tetragonal Y3Co2B2N3 in I4/mmm, no. 139 | r²SCAN | nearest neighbours (B–N) 1.51 Å | nearest neighbours (Co–B) 2.06 Å | nearest neighbours (Y–N) 2.35 Å
tetragonal Ca5Zn2Al in I4/mcm, no. 140 | r²SCAN | nearest neighbours (Zn–Zn) 2.47 Å | nearest neighbours (Ca–Zn) 3.20 Å | nearest neighbours (Ca–Al) 3.32 Å